Calculated properties

[DFT-PBEsol] H-terminated Si(110) (apart from the reaction site), band of the Si-H stretch of SiH bonded to two Cl and Ge (one mode per cell) at the reacting site after the step SiH2Cl2(g) → SiHCl2* + H* (at two bonded surface atoms (bare Ge and bare Ge)), 1.3 nm² cell (remark: not checked against measurements; the product may have lower forms; rough, from few k-points): IIR per cell (in-plane, x + y) = 220 km/mol
[r²SCAN+rVV10] amorphous HfO2 slab bearing 6.7 OH per square nanometer of surface, band of the Hf-O stretch of OH bonded to Hf (3 modes per cell), 1.2 nm² cell (remark: not checked against measurements; one small patch, and a learned potential made the glass): IR intensity per cell with the field normal to the surface = 75 km/mol
[r²SCAN+rVV10] β-Si3N4(0001) with 6.0 NH2 and 6.0 NH per nm², band of the umbrella of CH3 bonded to N (3 modes per cell) at the reacting site after the step N-H* + Hf(NEtMe)4 → N-Hf(NEtMe)3* + HNEtMe, 1.5 nm² cell (remark: not checked against measurements; the product may have lower forms): IR intensity per cell with the field normal to the surface = 0.6 km/mol
[r²SCAN+rVV10] amorphous SiO2 slab bearing 4.1 OH per square nanometer of surface, band of the torsion of OH bonded to Si (mixed with the motion of the slab's own bonds; rock of CH3 bonded to Si; the lower in wavenumber of 2 such; one mode per cell) at the reacting site after the step O-H* + SiMe2(NMe2)2 → O-SiMe(NMe2)2* + CH4, 1.5 nm² cell (remark: not checked against measurements; one small patch, and a learned potential made the glass; the product may have lower forms; less sure, as it couples to atoms that were held): IR intensity per cell with the field normal to the surface = 7.5 km/mol
[r²SCAN+rVV10] (OH + H)/Ge(100)-(2×1) with one pair on every dimer and all pairs oriented alike along the row, band of the O-H stretch of OH bonded to Ge (3 modes per cell) at the reacting site before the step O-H* + MoO2Cl2 → O-MoO2Cl* + HCl, 1.3 nm² cell (remark: not checked against measurements; this method's intensities are noisy on Si and Ge, and weak ones by twofold or more): IR intensity per cell with the field normal to the surface = 60 km/mol
[rev-vdW-DF2] AlN(0001) with Al on-top site coverages θ(NH2) = 0.75 and θ(NH3) = 0.25, band of the rock of NH2 bonded to Al (mixed with the wag of NH2 bonded to Al; rock of NH3 bonded to Al; the highest in wavenumber of 3 such; 5 modes per cell), 1.0 nm² cell (remark: not checked against measurements; the slab has an unscreened polarization field): IR intensity per cell with the field normal to the surface = 24 km/mol
[rev-vdW-DF2] hydroxylated (010)-oriented β-Ga2O3 surface with 5.8 × 10¹⁴ terminal and 5.8 × 10¹⁴ bridging OH per cm², band of the O-H stretch of hydrogen-bonded OH bonded to two Ga (the 2nd highest in wavenumber of 4 such; 2 modes per cell), 1.4 nm² cell (remark: not checked against measurements): IR intensity per cell with the field normal to the surface = 120 km/mol
[rev-vdW-DF2] bare (0001)-oriented Ru, band of the up-and-down vibration of H bonded to three Ru (one mode per cell) at the reacting site after the step N2H4 → NHNH2* + H* (N2H4 dissociates at a bond to H), 1.0 nm² cell (remark: not checked against measurements; the product may have lower forms): IR intensity per cell with the field normal to the surface = 0.1 km/mol
[DFT-PBEsol] Si0.5Ge0.5(100)-(2×1) with the single dangling bond of every dimer atom passivated by H, band of the symmetric N-C stretch of CH3 bonded to N (mixed with the rock of CH3 bonded to N; 3 modes per cell) at the reacting site after the step Si-H* + Hf(NMe2)4 → Si-Hf(NMe2)3* + HNMe2, 1.2 nm² cell (remark: not checked against measurements; one random arrangement of the alloy; the product may have lower forms): IR intensity per cell with the field normal to the surface = 11 km/mol
[rev-vdW-DF2] surface-hydroxylated α-Al2O3(0001) with bridge-bonded OH at an areal density of 15.3 nm⁻², band of the antisymmetric C-H stretch of CH3 bonded to C (4 modes per cell) at the reacting site after the step O-H* + Hf(MeCp)2Me(OMe) → O-Hf(MeCp)2(OMe)* + CH4, 1.4 nm² cell (remark: not checked against measurements; the product may have lower forms): IR intensity per cell with the field normal to the surface = 21 km/mol